Simulation summary

With DFT (r2SCAN), we obtain for Cu2ZnSnSe2S2 (Fmm2) an incompressibility of 70 GPa.
With DFT (r2SCAN), we obtain for Heusler ScCu₂Al a r2SCAN electron-phonon resistivity at 300 K in the lowest-resistivity direction, including any SOC correction of 13.55 uOhm cm.
Calculations on SrV2O5 (Pmmn) with r2SCAN, quasi-harmonic to first order yield a mean linear thermal expansion coefficient at 300 K from r2SCAN of 9.6 ppm/K, a mean α_L (r²SCAN, 300–1000 K) of 10.9 ppm/K, a Grüneisen γ (300 K, r²SCAN) of 0.70 and a (∂P/∂T)_V at 300 K (r2SCAN) of 1.62 MPa/K.
With r2SCAN+rVV10, we obtain for Ag2MgSiTe4 (I-42m) a mass density of 5.24 g/cm³, an energy above the lowest-energy combination of other phases of 29 meV atom⁻¹ and a cohesive energy of 3.15 eV per atom.
Calculations on Sr₄As₂O (I4/mmm) with r2SCANh yield a theoretical smallest direct gap of 2.08 eV, a theoretical band-gap energy (incl. SOC) of 1.94 eV, a mass density of 4.47 g/cm³ and an energy above the lowest-energy combination of other phases of -44 meV atom⁻¹.
With r2SCANh, we obtain for SrNi₄O₈ (R3̄m) an average volume per atom of 12.6 Å³/atom.
With DFT (r2SCAN), we obtain for Ir₁₁Zn₆B₅ (Pmm2) a formation energy from the elements of -0.31 eV per atom.
With Boltzmann equation in the hybrid HSE06, we obtain for Ga₂SnTe (I4̄2d) a wave-like tunneling fraction of κ_L at 300 K from the Boltzmann transport equation with HSE06 of 1.53 %, a max/min LTC anisotropy at 300 K (DFT-HSE06 + BTE) of 1.14, a phonon thermal conductivity κ_ph at 300 K in the direction of poorest heat conduction, calculated with HSE06 of 7.70 W m-1 K-1, a HSE06-BTE average phonon linewidth normalized by frequency at 300 K of 1.23 % and an average κ_L at 300 K (HSE06, BTE) of 8.37 W m-1 K-1.
Calculations on Ag₂CdGeO₄ (Pmn2₁) (wavelength: 1000) with HSE06 with independent particles, at 1000 nm yield a real part of the refractive index at 1000 nm from HSE06 bands (provided the direct gap exceeds the photon energy) of 2.03 and a refractive-index anisotropy Δn at 1000 nm from the HSE06 electronic structure (when below the direct energy gap) of 0.059.
Calculations on Dy₂O₂(CO₃) (Cmcm) with hybrid DFT (HSE06) yield a κ_lat (a axis, 300 K, HSE06 BTE) of 3.35 W m-1 K-1, a κ_L along b at 300 K (BTE, HSE06) of 2.93 W m-1 K-1, a component of the lattice thermal conductivity tensor along c at 300 K (DFT-HSE06, BTE) of 3.25 W m-1 K-1, a phonon mean free path at 50% cumulative lattice thermal conductivity at 300 K (BTE, HSE06) of 16.5 nm, a mean lattice contribution to the thermal conductivity at 300 K with all elements monoisotopic (Boltzmann equation, HSE06) of 3.19 W m-1 K-1 and a fraction of the scattering of heat-carrying phonons arising from four-phonon (4ph) processes in an HSE06 Boltzmann transport calculation at 300 K of 16.8 %.
Calculations on CaRhIn4 (Pmma) with r2SCAN with the coupling to phonons yield an electronic heat capacity coefficient calculated with r2SCAN, after any correction for spin-orbit interaction of 3.35 mJ/(mol K²).
Calculations on the (0001) surface of LaGaSe2 (R-3m) with DFT (r2SCAN) yield a surface energy σ of 0.08 J/m².